Calculated properties

[DFT (PBEsol)] Ti4WCu3 (P4/mmm), -4.5% biaxial strain in the (100) plane, other dimensions held: density of states within about 0.2 eV of the Fermi level = 1.060 states/eV per atom, spin polarisation near the Fermi level = -1.90 %, largest spin moment on one atom = 0.406 μB, energy relative to the unstrained cell = 68.89 meV/atom, mean in-plane stress, positive in tension = -17.42 GPa
[DFT (PBEsol)] Sc6RuSe2 (P-62m): density of states within about 0.2 eV of the Fermi level = 0.983 states/eV per atom
[r2SCAN meta-GGA] Hf2SnO (Fdd2), at 6 GPa: density of states within about 0.2 eV of the Fermi level = 0.226 states/eV per atom
[HSE06 hybrid DFT] Ti-V-Mo compound Ti₂V₃Mo (R3̄m, No. 166): density of states within about 0.2 eV of the Fermi level = 1.002 states/eV per atom, shear modulus (Hill average) = 47.55 GPa, Young's modulus (Hill average) = 131.3 GPa, elastic constant C11 = 236.6 GPa, elastic constant C12 = 159.8 GPa, elastic constant C13 = 134.0 GPa
[MS-PBEl] CsTiI₃ (cesium titanium iodide) (P6₃/mmc, No. 194), +2% equibiaxial strain in (101̄0) (remark: doubtful: the cells may be in different spin or electronic states, so their differences needn't come from the stated change): density of states within about 0.2 eV of the Fermi level = 0.528 states/eV per atom
[r2SCAN meta-GGA] Ru-Ni-Co-Al compound RuNi₃Co₃Al (R3m, No. 160): density of states within about 0.2 eV of the Fermi level = 1.014 states/eV per atom, spin polarisation near the Fermi level = -57.10 %, largest spin moment on one atom = 1.897 μB
[mBEEF] Nb₅Ga₂C₃ (niobium gallium carbide) (R3̄m, No. 166): density of states within about 0.2 eV of the Fermi level = 0.320 states/eV per atom
[DFT (PBEsol)] Y-Hf-Mn compound YHf₄Mn₅ (P4/mmm, No. 123): density of states within about 0.2 eV of the Fermi level = 1.175 states/eV per atom, spin polarisation near the Fermi level = -70.42 %, largest spin moment on one atom = 1.532 μB
[DFT (PBEsol)] Sr-Au-Bi compound SrAuBi (P4/nmm, No. 129): density of states within about 0.2 eV of the Fermi level = 0.235 states/eV per atom, energy relative to the P-6m2 structure = 45.96 meV/atom
[TPSS] Sc-Ir-Co compound Sc₄IrCo (P4/mmm, No. 123) (remark: doubtful): density of states within about 0.2 eV of the Fermi level = 0.773 states/eV per atom
[OFR2] MnSi (manganese silicide) (Pm3̄m, No. 221): density of states within about 0.2 eV of the Fermi level = 0.978 states/eV per atom, mean Fermi velocity = 3.900 10⁵ m/s
[DFT-LDA] Pt2Pd2Ni5 (C2/m): density of states within about 0.2 eV of the Fermi level = 1.694 states/eV per atom, spin polarisation near the Fermi level = -61.33 %, largest spin moment on one atom = 0.731 μB
[DFT-LDA] CaMgZnSi2 (I-4m2): density of states within about 0.2 eV of the Fermi level = 0.356 states/eV per atom
[r2SCAN-L] C15 HfW₂, at the lattice parameters of TaW₂: density of states within about 0.2 eV of the Fermi level = 0.393 states/eV per atom
[r2SCAN meta-GGA] Ca-Cu-Sn compound CaCu₂Sn₂ (I4/mmm, No. 139): density of states within about 0.2 eV of the Fermi level = 0.320 states/eV per atom, energy relative to the C2/m structure = 40.67 meV/atom
[vdW-DF3-opt1] Ru-Ni compound Ru₉Ni (P6̄m2, No. 187), -2.4% equibiaxial strain in (0001): density of states within about 0.2 eV of the Fermi level = 0.888 states/eV per atom
[N12] Ta-Ir compound Ta₉Ir (C2/m, No. 12), uniaxially strained by +1% along [010]: density of states within about 0.2 eV of the Fermi level = 0.910 states/eV per atom
[LAK] SnNi3S4 (P-43m): density of states within about 0.2 eV of the Fermi level = 0.910 states/eV per atom
[DFT (PBEsol)] La4Co2ZnCd2 (Pm), +3% biaxial strain in the (001) plane, other dimensions held: density of states within about 0.2 eV of the Fermi level = 0.856 states/eV per atom, energy relative to the unstrained cell = 13.87 meV/atom, mean in-plane stress, positive in tension = 3.082 GPa
[DFT (PBEsol)] Ca-La-Ag-Pb compound CaLaAg₂Pb₂ (P3̄m1, No. 164): density of states within about 0.2 eV of the Fermi level = 0.401 states/eV per atom, shear modulus (Hill average) = 33.60 GPa, Young's modulus (Hill average) = 83.88 GPa, elastic constant C11 = 127.8 GPa, elastic constant C12 = 45.39 GPa, elastic constant C13 = 30.36 GPa
[DFT (PBEsol)] Ir₃Si₂ (iridium silicide) (P3̄m1, No. 164), +2% equibiaxial strain in (0001): density of states within about 0.2 eV of the Fermi level = 0.204 states/eV per atom, energy relative to the unstrained cell = 12.48 meV/atom, mean in-plane stress, positive in tension = 7.283 GPa
[r2SCAN meta-GGA] D022 NbPd3 (I4/mmm), at 8 GPa: density of states within about 0.2 eV of the Fermi level = 0.436 states/eV per atom, mean Fermi velocity = 4.870 10⁵ m/s
[SCAN] FeB-type ZrGe, under an applied pressure of 8 GPa: density of states within about 0.2 eV of the Fermi level = 0.205 states/eV per atom
[DFT (PBEsol)] Rh-Ni compound Rh₄Ni₅ (I4/mmm, No. 139): density of states within about 0.2 eV of the Fermi level = 1.642 states/eV per atom, spin polarisation near the Fermi level = -11.19 %, largest spin moment on one atom = 0.597 μB